| compound | symmetry | case | method | remark | result |
|---|---|---|---|---|---|
| Ge3 Ru1 Sr1 | P63/mmc | - | PBEsol | - | volume 19.0 Å³ per atom |
| C6 Ta2 V3 W1 | C2/m | neutral Ta monovacancy (v_Ta), 24-atom cell, μ_i = μ_i(pure element) | PBEsol | - | defect formation energy 4.52 eV |
| Al8 As1 Ga24 N27 P4 | P3m1 | - | TM | - | density of states within about 0.4 eV of the Fermi level 0.043 states/eV per atom |
| Sc2GeSb2Te7 | P-3m1 | Bi substituting for Te (next to 3 Sc), 1 in 21 | r2SCAN | doubtful: the moment doesn't fit the electron count, so bands are partly filled on this k-mesh | net spin moment of the cell 0.777 μB; largest spin moment on one atom 0.193 μB |
| In2BAs3 | P3m1 | Fe substituting for In (site 4 of 4), 1 in 16 | PBEsol+SOC | doubtful: the moment doesn't fit the electron count, so bands are partly filled on this k-mesh | net spin moment of the cell 3.217 μB; largest spin moment on one atom 2.591 μB; largest orbital moment on one atom, in size 0.087 μB |
| ordered Sr0.8Ca0.2O | I4/m | (001)-oriented surface, slab thickness = 5.1 Å | N12-SX | - | calculated band gap 3.10 eV |
| Co1 Ga1 Zr2 | P21/m | (010)-oriented surface, slab thickness = 5.6 Å | r2SCAN+rVV10 | - | density of states within about 0.2 eV of the Fermi level 0.966 states/eV per atom |
| Cu1 Pt3 | C2/m | neutral N interstitial (N_i), 36-atom simulation cell | PBEsol | - | density of states within about 0.4 eV of the Fermi level 0.944 states/eV per atom |